[DFT-r2SCAN] Nb₅Ga₂₃BePO₄₈ (P1) (remark: the magnetic order is undecided): magnetic moment = 0.01 Bohr magnetons per atom
[r2SCAN+rVV10] Sc5Se6S2 (P4332): shear modulus of elasticity = 27 GPa, Young's modulus E = 69 GPa
[r2SCAN+rVV10] Sn₇Hf₅O₂₄ (P2): average volume per atom = 11.9 Å3/atom
[DFT-HSE06] NaGeS₂ (P2/m): theoretical band gap E_g = 2.05 eV
[DFT-r2SCAN] GaNi₂Ge₃ (P4̄m2): ρ = 7.46 g cm⁻³, formation energy ΔE_cp relative to the most competing phases = 33 meV/atom, cohesive energy per atom = 4.15 eV/atom, D(E_F) = 0.31 per eV per atom
[DFT-HSE06] gallium(III) sulfide (P3̄m1): theoretical band gap E_g = 2.57 eV; vs measured: Ga2S3 (Cc): band gap = 3.2 eV
[r2SCAN+rVV10] Be₂ZnTe₃ (Cc): heat of formation = -0.48 eV/atom
[r2SCAN+rVV10] AlCdLiTe₃ (C222): average volume per atom = 31.1 Å3/atom
[DFT-HSE06] Sr₃Ge₇Si₅O₂₇ (P1): magnetic moment = 0.00 Bohr magnetons per atom
[DFT-r2SCAN] TaCoSi (Pnma): heat of formation = -0.68 eV/atom
[DFT-r2SCAN] Zn₄Co₃ (I4/mmm): average volume per atom = 12.4 Å3/atom
[DFT-r2SCAN] Cu₂La₄O (I4/mmm): heat of formation = -0.93 eV/atom
[r2SCAN+U] orthorhombic lanthanum vanadite: heat of formation = -3.27 eV/atom
[r2SCAN+rVV10] GaCdBr₃ (Pnma): ρ = 4.88 g cm⁻³, formation energy ΔE_cp relative to the most competing phases = 56 meV/atom, cohesive energy per atom = 2.59 eV/atom
[DFT-r2SCAN] Pd₄Fe (C2/m): ρ = 11.00 g cm⁻³, formation energy ΔE_cp relative to the most competing phases = 49 meV/atom, cohesive energy per atom = 4.31 eV/atom, D(E_F) = 0.80 per eV per atom
[DFT-r2SCAN] IrW₁₇Ta₂ (P4/nmm): shear modulus of elasticity = 140 GPa, Young's modulus E = 364 GPa
[DFT-r2SCAN] Ti₃Sr₄GeO₁₂ (P4/mnc): shear modulus of elasticity = 120 GPa, Young's modulus E = 296 GPa
[r2SCAN+rVV10] Sr6Zn2As2Se5 (R-3m), neutral Se vacancy, Se-rich: E_form = 4.62 eV
[DFT-r2SCAN] GaFeCo₂(110) slab (Fm3̄m): surface energy γ = 2.23 J m⁻²
[the study of a defect (r2SCAN, against HSE06's band edges)] Be₇HgTe₈ (C2), interstitial hydrogen (Hᵢ): E_f(defect) at E_F = (E_V + E_C)/2 for the most favorable chemical potentials = 1.68 eV
[DFT-r2SCAN] Sr₇Si₂₁N₃₂ (Pm): heat of formation = -1.33 eV/atom
[HSE06+D3] antimony trisulfide (P3̄m1): heat of formation = -0.21 eV/atom; vs measured: Sb2S3 (amorphous): formation enthalpy = -147 kJ/mol (298 K)
[r2SCAN+rVV10] Zn37Mn2PtTe40 (Pm): magnetic moment = 0.00 Bohr magnetons per atom
[DFT-r2SCAN] RbV4O10 (Immm): heat of formation = -2.54 eV/atom